LDA (VWN) predicts that A15 niobium-germanium (-1.5% equibiaxial strain in (111)) (remark: doubtful: the cells may differ in a second way, such as a distortion that only some of them made, so their differences needn't come from the stated change) has a density of states N(E) averaged over approximately E<sub>F</sub> ± 0.2 eV of 1.306 states/eV per atom.

DFT (PBEsol) predicts that vanadium monoboride [Pnma] (constrained to the MnB lattice) has a density of states N(E) averaged over approximately E<sub>F</sub> ± 0.2 eV of 0.226 states/eV per atom.